According to optB86b-vdW on r2SCAN geometries, Ru migration by the vacancy mechanism in Cu (Fm-3m) (on Cu's site, paired with a vacancy of Cu) (remark: the same calculation in r2SCAN missed its lab check on differences between solutes) has an activation energy of diffusion with equilibrium vacancies of 2.32 eV and an activation energy of diffusion at a fixed vacancy concentration of 1.18 eV. At the RPBE on r2SCAN geometries level, Cu diffusing by the vacancy mechanism in Ru (P63/mmc) (on Ru's site, paired with a vacancy of Ru) (remark: the same calculation in r2SCAN missed its lab check on differences between solutes) shows an activation energy of diffusion with equilibrium vacancies of 4.37 eV and an activation energy of diffusion at a fixed vacancy concentration of 1.73 eV. At the r²SCAN level, Au diffusing by the vacancy mechanism in titanium nitride TiN (Fm-3m) (on N's site, paired with a vacancy of N, rich limits set by the pure elements or spontaneous vacancies, ignoring other compounds) (remark: this method missed its lab check; diffusion in real samples may be far faster) shows an activation energy of diffusion with equilibrium vacancies (Ti-rich) of 3.47 eV and an activation energy of diffusion with equilibrium vacancies (N-rich) of 5.68 eV. At the RPBE on r2SCAN geometries level, Ti migration by the vacancy mechanism in Al3Sc (Pm-3m) (on Al's site, paired with a vacancy of Al, rich limits set by the pure elements or spontaneous vacancies, ignoring other compounds) (remark: the same calculation in r2SCAN missed its lab check; an upper bound; diffusion in real samples may be far faster) shows an activation energy of diffusion with equilibrium vacancies (Al-rich) of 2.39 eV and an activation energy of diffusion with equilibrium vacancies (Sc-rich) of 1.81 eV. According to optB86b-vdW on r2SCAN geometries, Pd diffusing by the vacancy mechanism in NiAl intermetallic (Pm-3m) (on Al's site, paired with a vacancy of Al, rich limits set by the pure elements or spontaneous vacancies, ignoring other compounds) (remark: the same calculation in r2SCAN missed its lab check; an upper bound; diffusion in real samples may be far faster) has an activation energy of diffusion with equilibrium vacancies (Ni-rich) of 2.66 eV and an activation energy of diffusion with equilibrium vacancies (Al-rich) of 3.73 eV. According to r²SCAN, Al migration by the vacancy mechanism in Ti3SiC2 (P63/mmc) (on Si's site, paired with a vacancy of Si) (remark: this method missed its lab check; diffusion in real samples may be far faster) has an activation energy of diffusion with equilibrium vacancies (against bulk Si) of 3.10 eV. According to PBEsol on r2SCAN geometries, Co diffusing by the vacancy mechanism in zirconium nitride ZrN (Fm-3m) (on N's site, paired with a vacancy of N, rich limits set by the pure elements or spontaneous vacancies, ignoring other compounds) (remark: the same calculation in r2SCAN missed its lab check; diffusion in real samples may be far faster) has an activation energy of diffusion with equilibrium vacancies (Zr-rich) of 2.89 eV and an activation energy of diffusion with equilibrium vacancies (N-rich) of 5.86 eV. According to optB86b-vdW on r2SCAN geometries, Ag diffusing by the vacancy mechanism in Mo (Im-3m) (on Mo's site, paired with a vacancy of Mo) (remark: the same calculation in r2SCAN missed its lab check on differences between solutes) has an activation energy of diffusion with equilibrium vacancies of 3.60 eV and an activation energy of diffusion at a fixed vacancy concentration of 0.71 eV. At the PBEsol on r2SCAN geometries level, Co migration by the vacancy mechanism in VN (P-6m2) (on V's site, paired with a vacancy of V, rich limits set by the pure elements or spontaneous vacancies, ignoring other compounds) (remark: the same calculation in r2SCAN missed its lab check; diffusion in real samples may be far faster) shows an activation energy of diffusion with equilibrium vacancies (V-rich) of 6.93 eV and an activation energy of diffusion with equilibrium vacancies (N-rich) of 4.17 eV. At the optB86b-vdW on r2SCAN geometries level, Sn diffusing by the vacancy mechanism in titanium silicide Ti5Si3 (P63/mcm) (on Ti's site, paired with a vacancy of Ti, rich limits set by the pure elements or spontaneous vacancies, ignoring other compounds) (remark: the same calculation in r2SCAN missed its lab check; an upper bound; diffusion in real samples may be far faster) shows an activation energy of diffusion with equilibrium vacancies (Ti-rich) of 5.00 eV and an activation energy of diffusion with equilibrium vacancies (Si-rich) of 3.76 eV. According to RPBE on r2SCAN geometries, Ru migration by the vacancy mechanism in Hf (P63/mmc) (on Hf's site, paired with a vacancy of Hf) (remark: the same calculation in r2SCAN missed its lab check on differences between solutes) has an activation energy of diffusion with equilibrium vacancies of 2.85 eV and an activation energy of diffusion at a fixed vacancy concentration of 0.61 eV. At the PBEsol on r2SCAN geometries level, Ta vacancy diffusion in tantalum nitride Ta2N (P-31m) (self-diffusion, rich limits set by the pure elements or spontaneous vacancies, ignoring other compounds) (remark: the same calculation in r2SCAN missed its lab check; diffusion in real samples may be far faster) shows an activation energy of diffusion with equilibrium vacancies (Ta-rich) of 6.45 eV and an activation energy of diffusion with equilibrium vacancies (N-rich) of 4.87 eV.